DFT results

transition-state theory on PBEsol with r2SCAN+rVV10's prefactor predicts that an individual ruthenium atom adsorbed on the (100) surface of copper under an equibiaxial compressive strain of 1.5% (remark: not checked against measurements; the prefactor is assumed, and may be tenfold off) has a single-path rate of place exchange between adatom and surface atom at 25 °C of 0.0077 s⁻¹, a single-path rate of place exchange between adatom and surface atom at 100 °C of 6.9 s⁻¹, a single-path rate of place exchange between adatom and surface atom at 250 °C of 16000 s⁻¹ and a single-path rate of place exchange between adatom and surface atom at 400 °C of 1.2e+06 s⁻¹.